Computed values

r2SCAN run on Y2In2AlSn3 (space group Pmmm) finished: real part of the dielectric function at 633 nm = -16, Im(ε) at 633 nm = 24
r2SCAN run on Ti2PdSn (space group No. 123) finished: real part of the dielectric function at 633 nm = -0.93, Im(ε) at 633 nm = 16